Task: estimate the optB86b-vdW result for Al₅PSb₄ (No. 160).
Answer: hole mass (harmonic mean over directions) 0.201 m_e

Task: estimate the r²SCAN result for Ni₂MnCu (No. 15) (remark: not the ground state).
Answer: magnetic moment 1.24 μB/atom

Q: What does MACE-MPA-0 (machine-learned potential) give for Sc6CuAuIn4 (I4/mmm) (-1.5% biaxial strain in the (001) plane) (remark: without LO-TO splitting)?
A: The highest zone-center phonon is 201 cm-1.

Task: estimate the r²SCAN result for Sr₂AlO₃H (No. 107) (at 12 GPa) (remark: without LO-TO splitting).
Answer: highest zone-center phonon 1088 cm-1

Task: estimate the HISS result for Rh₂NiSb (No. 139).
Answer: magnetic moment 0.42 μB/atom

Q: What does HSE give for YSH (No. 194) ((112̄0)-plane biaxial strain: +2%)?
A: The volume is 15.5 Å³/atom.

Task: estimate the rVV10 result for BaPbI (No. 166) (remark: without LO-TO splitting).
Answer: highest zone-center phonon 114 cm-1

Task: estimate the DFT-LDA result for Ba3Sb2O8 (R-3m) (+1.2% biaxial strain in the (0001) plane).
Answer: volume 16.9 Å³/atom

Task: estimate the r²SCAN result for InAu₂Sb (No. 6) (+0.75% [010] uniaxial strain).
Answer: volume 22.2 Å³/atom

Q: What does r²SCAN+D3(BJ)-ATM give for Ca₂Br₃F (No. 224)?
A: The hole mass (harmonic mean over directions) is 0.710 m_e and the highest zone-centre vibration of the computed cell is 247.5 cm⁻¹.

Q: What does GGA-PBEsol give for CoPtGeSi (No. 26)?
A: The formation energy is -0.56 eV/atom.

Q: What does PET-OMAD-S (machine-learned potential) give for PbSn₂Se₂Te (No. 156)?
A: The bulk modulus is 47 GPa.

Task: estimate the PET-MAD-S 1.6 (machine-learned potential) result for CdLuAsS (No. 160) (at the lattice parameters of CdInAsS).
Answer: lowest optical phonon at the zone centre (negative if imaginary) 28.28 cm⁻¹

Task: estimate the r²SCAN result for Na4CuNCl2 (Immm).
Answer: volume 21.6 Å³/atom

Task: estimate the HSE result for IrNiCuAl (No. 216).
Answer: density of states within about 0.2 eV of the Fermi level 0.313 states/eV per atom, mean Fermi velocity 6.434 10⁵ m/s, shear modulus (Hill average) 74.53 GPa, Young's modulus (Hill average) 199.9 GPa, elastic constant C11 256.3 GPa and elastic constant C12 186.1 GPa

Task: estimate the HSE result for Sr₂IrH₅ (No. 107) (remark: without LO-TO splitting).
Answer: highest zone-center phonon 2000 cm-1